DFT results

ScOBr, neutral Br vacancy defect (VBr) in a sheet, 24-atom simulation cell / r²SCAN / net spin moment of the cell 1 μB / largest spin moment on one atom 0.210 μB
ZnSiO3 (Pnc2), (010) surface, 3.6 Å film / r2SCAN+D3(BJ)-ATM / ionization potential 6.37 eV
ordered PbS0.125Se0.875 (#47), neutral S on the Se site (SSe) (site 2 of 4), relative to the pure elements, supercell of 32 atoms / GGA-PBEsol / defect formation energy -0.01 eV
ordered Ta0.75Nb0.25W (#47), substitutional Cr on the Nb site (CrNb), substituted fraction x = 1/4 / vdW-DF-cx / density of states within about 0.4 eV of the Fermi level 0.696 states/eV per atom
Hf2InC (R3m), (11-20) surface, 8.2 Å film / r²SCAN / density of states within about 0.2 eV of the Fermi level 0.606 states/eV per atom
FePtPdNi5 (Pmmm), neutral Pt-on-Pd antisite, 32-atom cell / r2SCAN+rVV10 / density of states within about 0.4 eV of the Fermi level 0.882 states/eV per atom / spin polarisation near the Fermi level -64.58 % / net spin moment of the cell 30.85 μB / largest spin moment on one atom 3.261 μB
2H-WS2, substitutional Li on the W site (LiW), substituted fraction x = 1/8 / rev-vdW-DF2 / calculated gap between filled and empty levels 0.000 eV
Hg3AsS4Br (#186), substitutional In on the Hg site (InHg), substituted fraction x = 1/12 / SOGGA (remark: doubtful) / net spin moment of the cell 0.109 μB / largest spin moment on one atom 0.030 μB
Ti3GaC (110) (#12), 11.8 Å slab / GGA-PBEsol / surface energy 2.59 J/m²
PtPdIn (C2/m), neutral Pt vacancy (next to 6 In, 4 Pd and 2 Pt), 36-atom cell, from the pure elements / r²SCAN / defect formation energy 1.28 eV
Be2Zn3SSe4 (#119) / GGA-PBEsol / bulk modulus 73 GPa
HfPd4In3 (#139), neutral Pd on the Hf site (PdHf), relative to the pure elements, supercell of 32 atoms / r²SCAN (remark: doubtful) / defect formation energy 1.01 eV
Rh3Pt (100) (#139), 3.8 Å slab / HSE / calculated band gap 0.00 eV
Cd2Hg4Zn6Te5Se7 (#5) / r²SCAN / mean electron mass 0.06 electron masses
Zr2TiSe6 (#162), two-dimensional structure, 1L / r²SCAN (remark: doubtful: it includes the strain energy of another functional's geometry) / energy of formation -1.45 eV per atom
Cu2HfSe3 (#11), two-dimensional structure, 1L / MACE-MPA-0+D3(BJ) (machine-learned potential) / energy of formation -0.56 eV per atom